DFT results

Crystal, Symmetry, System, Method, Remark, Result
monoclinic HfO₂, -, Cuᵢ–C_O center, hybrid DFT (HSE06), C_O–Cu_i(+5) may not be converged; a level of C_O–Cu_i may be missing, binding energy of the complex for C_O⁴⁺ + Cuᵢ⁺ -> (C_O-Cuᵢ)⁵⁺ (positive if bound) -0.03 eV
EuAgP, P63/mmc, "(10-10) surface, ending in half a plane of Eu over AgP", DFT (r2SCAN), -, outward relaxation of surface Eu atoms relative to the slab center -0.35 Å
ordered Sb₂Se₀.₇₅S₂.₂₅, P1̄, "vanadium substituting for Sb, 2i, frac. coords. 0.05 0.47 0.35, growth conditions minimizing the defect's E_form", r2SCAN+rVV10 with HSE06 band edges, -, formation energy in the -3 charge state with the Fermi level at the valence band maximum 4.49 eV
AsS₂, P2₁, "Br_S defect, 2a (0.32, 0.51, 0.44)", r2SCAN+rVV10 with HSE06 band edges, -, "zero-phonon energy for electron capture at a centre of charge 0 1.16 eV; relaxation energy E_rel (electron capture, initial charge 0) 0.57 eV; mean phonon energy Eph for capture of an electron by the 0 charge state 28 meV; Huang–Rhys factor S (lower bound, electron capture, q = 0) 20.2; classical CC-diagram barrier to nonradiative electron trapping by a defect of charge 0 0.15 eV; luminescence band maximum for radiative capture of an electron by the defect with charge 0 0.59 eV"
G-phase Ti₆Co₇Al₁₆, -, "(1 1 0) surface plane, terminated by Ti₂Co₃Al₈ over 2 Al", DFT (r2SCAN), -, electron work function 4.49 eV
CaNpBr₆, C2/m, -, r2SCAN+rVV10, -, shortest Np–Br distance 2.75 Å; shortest Ca–Br distance 2.88 Å
corundum (Al₂O₃), -, Y_Al defect, DD-RSH-CAM, -, "zero-phonon energy for electron capture at a centre of charge +1 8.26 eV; relaxation energy E_rel (electron capture, initial charge +1) 1.97 eV; mean phonon energy Eph for capture of an electron by the +1 charge state 75 meV; Huang–Rhys factor S (lower bound, electron capture, q = +1) 26.1; classical CC-diagram barrier to nonradiative electron trapping by a defect of charge +1 5.03 eV; luminescence band maximum for radiative capture of an electron by the defect with charge +1 6.29 eV"
high cristobalite (SiO₂), -, "(1 1 1) surface plane, terminated by half a layer of O over Si", DFT (r2SCAN), -, energy of occupied surface states above the valence band maximum 3.60 eV; E_CBM − ESS (lowest unoccupied surface state) 1.11 eV; direction-averaged surface stress (tensile positive) 2.4 N/m
rock-salt BaSe, Fm-3m, "O on Se's site, in the growth that favours it most", r2SCAN+rVV10 with HSE06 band edges, -, formation energy (EF = Eg/2) 1.17 eV
Y₀.₂₅Pr₀.₇₅VO₃, Pnma, random alloy, r2SCAN+U, -, mixing enthalpy 8.2 meV per atom; ΔH_mix/[x(1 − x)] 0.219 eV per shared site; net spin magnetic moment excluding 4f moments 0.40 μB/atom; density 6.33 g/cm3; V/V_Vegard − 1 0.2 %
Zn(H2PO2)2, Pmma, -, r2SCAN+rVV10, -, area-normalized exfoliation energy 18.1 meV/Å^2; energy per atom required to isolate a layer from the bulk 28 meV per atom; monolayer ionization potential 6.45 eV; depth of the monolayer conduction band minimum below the vacuum level 1.06 eV; monolayer thickness between outermost atomic centers 7.27 Å
Li₂MgBr₄, Cmmm, Eu_Li defect, r2SCAN with HSE06 band edges, -, number of unpaired electrons in the +2 charge state 6; number of unpaired electrons in the +1 charge state 7; number of unpaired electrons in the 0 charge state 8; number of unpaired electrons in the -1 charge state 7